Calculations on an O atom (neighbours Ga at 1.81 Å (which has 4 O), Zn at 1.94 Å (4 O), Ga at 1.98 Å (4 O); 2.94 Å from the defect) at an O vacancy (charge 0; the missing O was bonded to 1 In, 1 Ga and 2 Zn; nearest metals Ga at 1.6 Å, Zn at 1.7 Å, In at 2.4 Å, Zn at 2.6 Å and Zn at 3.3 Å) in amorphous phase of In-Ga-Zn-O with 1:1:4 cation stoichiometry with r2SCAN with a full core hole (remark: such values missed their lab check; a learned potential made the glass) yield an O K-edge absorption onset shift relative to the same atom without the defect of -0.56 eV and a defect-induced shift of the same atom's O K-edge absorption centroid of -0.07 eV. With r2SCAN with half a core hole, we obtain for an O atom (neighbours Ga at 1.85 Å (which has 4 O), Zn at 1.92 Å (4 O), In at 2.14 Å (5 O), Zn at 2.42 Å (3 O); 2.54 Å from the defect) at an O vacancy (charge 0; the missing O was bonded to 1 Ga and 2 Zn; nearest metals Zn at 1.7 Å, Ga at 1.9 Å, Zn at 2.5 Å, Zn at 3.3 Å and Ga at 3.8 Å) in low-density amorphous InGaZnO₄ (5.53 g/cm³) (remark: such values missed their lab check; a learned potential made the glass; it may ionize in a larger cell) an O K-edge absorption onset shift relative to the same atom without the defect of -0.19 eV and a defect-induced shift of the same atom's O K-edge absorption centroid of -0.14 eV. Calculations on an O atom (of a hydroxyl; neighbours Ga at 1.90 Å (which has 4 O), In at 2.28 Å (6 O), In at 2.56 Å (7 O); H at 0.979 Å; 0.98 Å from the defect) at interstitial H (charge +1; as a hydroxyl; nearest metals Ga at 2.4 Å, In at 2.7 Å, Ga at 3.0 Å, Ga at 3.0 Å and In at 3.1 Å) in amorphous In-Ga oxide (In:Ga = 1:1) with r2SCAN with a full core hole (remark: such values missed their lab check; a learned potential made the glass) yield an O K-edge absorption onset shift relative to the same atom without the defect of 1.75 eV and a defect-induced shift of the same atom's O K-edge absorption centroid of 1.25 eV. Calculations on an O atom (neighbours Zn at 2.06 Å (which has 4 O), In at 2.09 Å (4 O), In at 2.12 Å (5 O); 2.04 Å from the defect) at an O vacancy (charge +2; the missing O was bonded to 4 In; nearest metals In at 1.8 Å, In at 2.2 Å, In at 2.2 Å, In at 2.8 Å and In at 3.6 Å) in amorphous In-Ga-Zn oxide (In:Ga:Zn = 5:1:6) with r2SCAN with a full core hole (remark: such values missed their lab check; a learned potential made the glass; includes a lasting rearrangement of the glass) yield an O K-edge absorption onset shift relative to the same atom without the defect of -0.93 eV and a defect-induced shift of the same atom's O K-edge absorption centroid of -0.39 eV. Calculations on an O atom (neighbours Ga at 1.89 Å (which has 4 O), In at 2.07 Å (4 O), In at 2.30 Å (6 O); 2.07 Å from the defect) at an O vacancy (charge +2; the missing O was bonded to 4 In; nearest metals In at 2.1 Å, In at 2.2 Å, In at 2.6 Å, In at 2.9 Å and In at 3.5 Å) in amorphous phase of In-Ga-Zn-O with 2:1:1 cation stoichiometry with r2SCAN with a full core hole (remark: such values missed their lab check; a learned potential made the glass) yield an O K-edge absorption onset shift relative to the same atom without the defect of -0.61 eV and a defect-induced shift of the same atom's O K-edge absorption centroid of -0.39 eV. Calculations on an O atom (neighbours In at 1.99 Å (which has 4 O), In at 2.05 Å (5 O), In at 2.13 Å (6 O); 2.01 Å from the defect) at an O vacancy (charge +2; the missing O was bonded to 3 In; nearest metals In at 2.2 Å, In at 2.3 Å, In at 2.3 Å, In at 3.6 Å and In at 3.6 Å) in a-InGaO (In:Ga = 3:1) with r2SCAN with half a core hole (remark: such values missed their lab check; a learned potential made the glass) yield an O K-edge absorption onset shift relative to the same atom without the defect of 0.07 eV and a defect-induced shift of the same atom's O K-edge absorption centroid of 0.29 eV. With r2SCAN with half a core hole, we obtain for an O atom (neighbours Ga at 1.81 Å (which has 4 O), Zn at 1.90 Å (5 O), In at 2.23 Å (6 O); 3.4 Å from the defect) at an O vacancy (charge 0; the missing O was bonded to 2 In and 1 Ga; nearest metals In at 1.7 Å, In at 2.3 Å, Ga at 2.4 Å, Ga at 3.1 Å and Zn at 3.5 Å) in amorphous phase of In-Ga-Zn-O with 3:1:2 cation stoichiometry (remark: such values missed their lab check; a learned potential made the glass; it may ionize in a larger cell) an O K-edge absorption onset shift relative to the same atom without the defect of -0.36 eV and a defect-induced shift of the same atom's O K-edge absorption centroid of 0.16 eV. Calculations on an O atom (of a hydroxyl; neighbours Zn at 1.94 Å (which has 4 O), In at 2.06 Å (5 O); H at 0.979 Å; 0.98 Å from the defect) at interstitial H (charge +1; as a hydroxyl; nearest metals Zn at 2.5 Å, Zn at 2.5 Å, Zn at 2.5 Å, In at 2.6 Å and In at 2.7 Å) in amorphous phase of In-Ga-Zn-O with 2:1:2 cation stoichiometry with LAK with a full core hole on r2SCAN geometries (remark: such values missed their lab check; a learned potential made the glass; the structure isn't a minimum in HSE06) yield an O K-edge absorption onset shift relative to the same atom without the defect of 1.31 eV and a defect-induced shift of the same atom's O K-edge absorption centroid of 1.10 eV. With r2SCAN with half a core hole, we obtain for an O atom (of a hydroxyl; neighbours Zn at 1.89 Å (which has 4 O), Zn at 1.93 Å (4 O); H at 0.977 Å; 0.98 Å from the defect) at interstitial H (charge +1; as a hydroxyl; nearest metals Zn at 2.4 Å, Zn at 2.5 Å, Zn at 2.6 Å, In at 2.8 Å and In at 3.6 Å) in amorphous phase of In-Ga-Zn-O with 4:2:3 cation stoichiometry (remark: such values missed their lab check; a learned potential made the glass; includes a lasting rearrangement of the glass) an O K-edge absorption onset shift relative to the same atom without the defect of 2.36 eV and a defect-induced shift of the same atom's O K-edge absorption centroid of 1.58 eV. With LAK with a full core hole on r2SCAN geometries, we obtain for an O atom (neighbours Zn at 1.92 Å (which has 4 O), In at 2.18 Å (6 O), In at 2.23 Å (5 O), In at 2.38 Å (3 O); 3.76 Å from the defect) at an O vacancy (charge 0; the missing O was bonded to 2 In and 1 Zn; nearest metals In at 1.7 Å, Zn at 2.0 Å, In at 2.2 Å, In at 3.1 Å and Zn at 3.8 Å) in a-InZnO (In:Zn = 1:1) (remark: such values missed their lab check; a learned potential made the glass) an O K-edge absorption onset shift relative to the same atom without the defect of -0.18 eV and a defect-induced shift of the same atom's O K-edge absorption centroid of -0.04 eV. Calculations on an O atom (neighbours Zn at 1.98 Å (which has 5 O), In at 2.19 Å (5 O), In at 2.24 Å (6 O), In at 2.37 Å (6 O); 2.38 Å from the defect) at an O vacancy (charge +2; the missing O was bonded to 2 In and 1 Zn; nearest metals In at 2.1 Å, Zn at 2.2 Å, In at 2.6 Å, In at 3.3 Å and In at 3.4 Å) in amorphous phase of In-Ga-Zn-O with 10:1:1 cation stoichiometry with r2SCAN with half a core hole (remark: such values missed their lab check; a learned potential made the glass) yield an O K-edge absorption onset shift relative to the same atom without the defect of 0.13 eV and a defect-induced shift of the same atom's O K-edge absorption centroid of -0.26 eV. With LAK with a full core hole on r2SCAN geometries, we obtain for an O atom (neighbours Ga at 1.87 Å (which has 4 O), Ga at 1.92 Å (3 O), In at 2.09 Å (5 O); 2.3 Å from the defect) at an O vacancy (charge 0; the missing O was bonded to 1 In, 1 Ga and 1 Zn; nearest metals Ga at 1.4 Å, Zn at 1.6 Å, In at 2.4 Å, Ga at 3.1 Å and In at 3.4 Å) in amorphous phase of In-Ga-Zn-O with 1:3:2 cation stoichiometry (remark: such values missed their lab check; a learned potential made the glass) an O K-edge absorption onset shift relative to the same atom without the defect of -0.72 eV and a defect-induced shift of the same atom's O K-edge absorption centroid of -0.39 eV. With r2SCAN with a full core hole, we obtain for an O atom (of a hydroxyl; neighbours Zn at 1.99 Å (which has 4 O), In at 2.17 Å (5 O), In at 2.59 Å (6 O); H at 1.010 Å; 1.01 Å from the defect) at interstitial H (charge +1; as a hydroxyl; nearest metals Zn at 2.4 Å, In at 2.6 Å, In at 2.7 Å, Zn at 2.8 Å and Ga at 2.9 Å) in amorphous phase of In-Ga-Zn-O with 2:2:1 cation stoichiometry (remark: such values missed their lab check; a learned potential made the glass) an O K-edge absorption onset shift relative to the same atom without the defect of 1.59 eV and a defect-induced shift of the same atom's O K-edge absorption centroid of 0.88 eV. With LAK with a full core hole on r2SCAN geometries, we obtain for an O atom (neighbours In at 2.10 Å (which has 6 O), In at 2.11 Å (5 O), Zn at 2.14 Å (4 O), In at 2.18 Å (4 O); 2.7 Å from the defect) at an O vacancy (charge 0; the missing O was bonded to 3 In and 1 Zn; nearest metals Zn at 1.9 Å, In at 2.0 Å, In at 2.1 Å, In at 2.3 Å and In at 3.7 Å) in amorphous phase of In-Ga-Zn-O with 4:1:1 cation stoichiometry (remark: such values missed their lab check; a learned potential made the glass; it may ionize in a larger cell) an O K-edge absorption onset shift relative to the same atom without the defect of -0.78 eV and a defect-induced shift of the same atom's O K-edge absorption centroid of -0.01 eV.